Formula	Symmetry	Case	Theory	Result
Mg4Sn4TeSSe6	Cm	-	MACE-MPA-0 (machine-learned potential)	wavenumber of the lowest-lying optical phonon at the Brillouin zone centre (negative if imaginary) 26.40 cm^-1
V₂ReS₆	Cm	+1.5% strain along the [010] axis, no transverse cell relaxation	HSE06+D3(BJ)	theoretical band-gap energy 0.00 eV
YAg₂Ga₂	I4/mmm	-	DFT-LDA	density of states within about 0.2 eV of the Fermi energy 0.455 states/eV per atom
Nb₂NiAl₃	P6₃/mmc	-	DFT (PBEsol)	E_f -0.52 eV/atom